## aqueous HF + Si(OH)<sub>3</sub>(OGe(OH)<sub>3</sub>) reaction that gives Si(OH)<sub>4</sub> + GeF(OH)<sub>3</sub>, 1 mol dm⁻³ in pure water, undissociated forms, no explicit solvent
ωB97M-V/C-PCM//B3LYP-D4 results
remark: checked against only a few measurements
Δ<sub>r</sub>G(25 °C): -19.1 kJ/mol

## aqueous HF + B(NH<sub>2</sub>)<sub>2</sub>(NHB(OH)<sub>2</sub>) reaction that gives B(NH<sub>2</sub>)<sub>3</sub> + BF(OH)<sub>2</sub>, 1 mol dm⁻³ in pure water, undissociated forms, no explicit solvent
ωB97M-V/SMD//B3LYP-D4 results
remark: ωB97M-V favors borates' fluorination far too much, to judge by measurements; the continuum hydrates HF too weakly
Δ<sub>r</sub>G(25 °C): -50.8 kJ/mol
electronic energy of reaction: -34.1 kJ/mol

## formation of CH<sub>3</sub>COOH and Si(GeH<sub>3</sub>)<sub>3</sub>(OSiH<sub>2</sub>OH) from CH<sub>3</sub>C(O)OOH and Si(GeH<sub>3</sub>)<sub>3</sub>(SiH<sub>2</sub>OH) in aqueous solution, 1 mol dm⁻³ in pure water, undissociated forms, no explicit solvent
DLPNO-CCSD(T)/CBS//B3LYP-D4 plus ωB97M-V/SMD solvation results
remark: checked against only a few measurements
Δ<sub>r</sub>G(25 °C): -512.5 kJ/mol

## formation of H<sub>2</sub>O and Si(OH)(GeH<sub>3</sub>)<sub>2</sub>(SiH<sub>3</sub>) from H<sub>2</sub>O<sub>2</sub> and SiH(GeH<sub>3</sub>)<sub>2</sub>(SiH<sub>3</sub>) in aqueous solution, 1 mol dm⁻³ in pure water, undissociated forms, no explicit solvent
LC-ωPBE-D3(BJ)/SMD//B3LYP-D4 results
remark: checked against only a few measurements
Δ<sub>r</sub>G(25 °C): -395.4 kJ/mol

## aqueous HCl + Mo(O)<sub>2</sub>(OH)(OMo(O)<sub>2</sub>(OH)) reaction that gives Mo(O)<sub>2</sub>Cl(OH) + Mo(O)<sub>2</sub>(OH)<sub>2</sub>, 1 mol dm⁻³ in pure water, undissociated forms, no explicit solvent
ωB97M-V/C-PCM//B3LYP-D4 results
remark: checked against only a few measurements
Δ<sub>r</sub>G(25 °C): -15.2 kJ/mol

## aqueous-phase process SiF<sub>2</sub>(NH<sub>2</sub>)(NHSiH<sub>3</sub>) + H<sub>3</sub>PO<sub>4</sub> → SiH<sub>3</sub>(NH<sub>2</sub>) + SiF<sub>2</sub>(NH<sub>2</sub>)(OP(O)(OH)<sub>2</sub>), 1 mol dm⁻³ in pure water, undissociated forms, no explicit solvent
r2SCAN-D4/SMD//B3LYP-D4 results
remark: checked against only a few measurements
Δ<sub>r</sub>G(25 °C): -21.5 kJ/mol

## formation of SiH<sub>3</sub>(OH) and Si(OH)(OSiH<sub>3</sub>)<sub>3</sub> from H<sub>2</sub>O and Si(OSiH<sub>3</sub>)<sub>4</sub> in aqueous solution, 1 mol dm⁻³ in pure water, undissociated forms, no explicit solvent
ωB97M-V/C-PCM//B3LYP-D4 results
remark: checked against only a few measurements
Δ<sub>r</sub>G(25 °C): 8.5 kJ/mol

## the aqueous reaction NH3 + Hf(OH)3(OHf(OH)3) → Hf(OH)3(NH2) + Hf(OH)4, undissociated molecules at 1 mol/L in pure water, no explicit solvent
LC-ωPBE-D3(BJ)/SMD//B3LYP-D4 results
remark: checked against only a few measurements
Δ<sub>r</sub>G(25 °C): 83.8 kJ/mol

## formation of NH<sub>3</sub> and Si(OH)(NH<sub>2</sub>)<sub>2</sub>(NHSiH<sub>3</sub>) from Si(NH<sub>2</sub>)<sub>3</sub>(NHSiH<sub>3</sub>) and H<sub>2</sub>O in aqueous solution, 1 mol dm⁻³ in pure water, undissociated forms, no explicit solvent
DLPNO-CCSD(T)/CBS//B3LYP-D4 plus ωB97M-V/SMD solvation results
remark: checked against only a few measurements
Δ<sub>r</sub>G(25 °C): -50.2 kJ/mol

## formation of SiH<sub>3</sub>(NH<sub>2</sub>) and SiF(OH)(NHSiH<sub>3</sub>)<sub>2</sub> from SiF(NHSiH<sub>3</sub>)<sub>3</sub> and H<sub>2</sub>O in aqueous solution, 1 mol dm⁻³ in pure water, undissociated forms, no explicit solvent
ωB97M-V/C-PCM//B3LYP-D4 results
remark: checked against only a few measurements
Δ<sub>r</sub>G(25 °C): -39.2 kJ/mol

## formation of H<sub>2</sub>O and GeH(OH)(GeH<sub>3</sub>)<sub>2</sub> from H<sub>2</sub>O<sub>2</sub> and GeH<sub>2</sub>(GeH<sub>3</sub>)<sub>2</sub> in aqueous solution, 1 mol dm⁻³ in pure water, undissociated forms, no explicit solvent
PBE0-D3(BJ)/SMD//B3LYP-D4 results
remark: checked against only a few measurements
Δ<sub>r</sub>G(25 °C): -346.7 kJ/mol

## formation of CH<sub>3</sub>COOH and SiF<sub>3</sub>(OH) from CH<sub>3</sub>C(O)OOH and SiHF<sub>3</sub> in aqueous solution, 1 mol dm⁻³ in pure water, undissociated forms, no explicit solvent
r2SCAN-D4/SMD//B3LYP-D4 results
remark: checked against only a few measurements
Δ<sub>r</sub>G(25 °C): -436.2 kJ/mol